Computed values

| formula | symmetry | case | theory | remark | result |
|---|---|---|---|---|---|
| Zn substituting for one Mo atom in the first layer of the Mo(111) surface | - | - | rev-vdW-DF2 | this method missed its lab check on pure metals | E_sub (Zn replacing Mo, solid Zn and Mo as references) -0.85 eV; segregation energy relative to the equivalent site 5.2 Å below the surface (negative if this site is favored) -1.78 eV |
| a-InZnO (In:Zn = 1:2) | - | Zn atom (bonded to 4 O; 3.72 Å from the defect) at interstitial H (charge -1; as a hydroxyl; nearest metals Zn at 2.5 Å, Zn at 2.5 Å, In at 2.5 Å, Zn at 2.6 Å and Zn at 2.8 Å) | HSE06 on r2SCAN geometries | such values missed their lab check; a learned potential made the glass; metals trap two of the electrons, and in HSE06 such forms are almost never as stable as charge +1 | ⁶⁷Zn NMR quadrupolar coupling parameter C_Q 13.4 MHz |
| interstitial-type O defect near the boundary of non-crystalline Al2O3 on non-crystalline InGaZnO4 | - | 5.0 Å into the amorphous Al2O3 from interface 2, bonded to 2 Al + 1 O at charge 0, bonded to 3 Al at charge -2 | hybrid DFT (HSE06) | one site in one model; a metastable level; not converged with the cell's size; this method missed its lab check; includes rebonding | offset ΔQ of the potential energy minima in the configuration coordinate diagram, 0/-1 16.7 amu^½ Å |
| unsupported 6-cation-layer (001) slab cleaved from ferroelectric o-Hf0.5Zr0.5O2 (Pca21) | - | polar axis c, Hf and Zr in alternate planes, 1×2 cell, with 2 × (OH⁻ added on the positive face and H⁺ added on the negative face), doped with 1 Ge for Hf per 53 Å² cell, dopants in the outermost cation layer at the polarization's negative face | LDA on r2SCAN+rVV10 geometries | not checked against measurements; includes a lasting rearrangement of the host | Ge dissolution energy from rutile-phase GeO2, with monoclinic HfO2 as by-product -0.414 eV per Ge |
| the gas-phase reaction ScCp2(tBu) → ScCp2 + tBu | - | - | ωB97M(2)//PBE0-D3(BJ) | not checked against measurements | bond dissociation energy at 298 K (as an enthalpy) 217.5 kJ mol⁻¹ |
| cubic TiN | Fm-3m | He at an interstitial site, most stable site, He next to 4 N and 4 Ti | DFT (r2SCAN) | - | lowest of the three local vibrational mode energies of He (host atoms fixed) 99 meV; second-lowest of the three local vibrational mode energies of He (host atoms fixed) 99 meV; highest vibrational mode energy ħω of He (host atoms fixed) 99 meV |
| adsorbate-free Si(001)-(2×1) | - | reaction SiCl2(g) → SiCl2* (addition to dangling bonds; the Si atom bridges the two sites) at neighbouring atoms of two dimers in one row (bare Si and bare Si), 2.36 nm² cell | r2SCAN+rVV10 | not checked against measurements; a state with two lone dangling bonds may have a lower, spin-polarized form | ΔE_rxn from the separated reactants to the product -2.80 eV |
| isolated Ag atom on suspended graphene with a 555-777 reconstructed double vacancy | - | where it lands, in a periodic sheet of 70 atoms | r2SCAN+rVV10 | - | work function Φ from the vacuum level on the atom's side 4.17 eV |